crystal, system, functional, remark, areal number density of film Zr to electrode Ru contacts [per nm²], closest Zr(film)···Ru(electrode) contact [Å], average Zr(film)–Ru(electrode) contact distance [Å]
(111)-oriented polar orthorhombic ZrO2 (space group Pca2_1) between short-circuited (0001)-oriented ruthenium electrodes, "6 cation planes thick, hcp Ru strained to fit the film, abrupt single-domain model, polarization counted from cubic fluorite, with 1/2 O removed and 1/2 N added for each outermost cation at its top interface, polarized toward the top interface, at the interface that the polarization points toward", r2SCAN+rVV10, not checked against measurements, 37.2, 2.68, 3.28